First-principles data

Task: estimate the G₀W₀@r2SCAN + r2SCAN relaxation energies result for substitutional tantalum on the gallium site in ordered Ga₀.₈₇₅Al₀.₁₂₅As [F4̄3m] (alloy with ordered site occupancy, 4a crystallographic site with 4 adjacent arsenic atoms, 2.46 Å away on average) (remark: spin-orbit coupling matters here, and is left out; less sure for a partly filled d or f shell; a charge may not be stable; not converged with the cell's size; not checked against measurements).
Answer: (+/2+) level relative to the valence band maximum 0.38 eV

Q: What does r²SCAN give for substitutional antimony on the silicon site in sinoite (Si₂N₂O) (total magnetization (μB): 1 for q = 0, 0 for q = -1) (remark: this method missed its lab check)?
A: The (-/0) level relative to the valence band maximum is 2.64 eV and the (-/0) level's depth below the conduction band minimum is 2.99 eV.

Task: estimate the DD-RSH-CAM result for substitutional platinum on the indium site in ordered In₀.₂₅Al₀.₇₅P [P4̄3m] (chemically ordered alloy) (remark: spin-orbit coupling matters here, and is left out; less sure for a partly filled d or f shell).
Answer: (0/+) level relative to the valence band maximum 0.65 eV, (0/+) level's depth below the conduction band minimum 1.90 eV, (-/0) level relative to the valence band maximum 1.40 eV, (-/0) level's depth below the conduction band minimum 1.15 eV, (2-/-) level relative to the valence band maximum 1.97 eV and (2-/-) level's depth below the conduction band minimum 0.58 eV

Q: What does HSE06 give for substitutional iron on the lead site in PbZrO₃ [Pbam] (4-fold oxygen-coordinated 4g site, mean bond distance 2.50 Å) (remark: less sure for a partly filled d or f shell; a charge may not be stable; the host's gap is unsure; this method missed its lab check)?
A: The (3-/-) level relative to the valence band maximum is 3.64 eV and the (3-/-) level's depth below the conduction band minimum is 0.28 eV.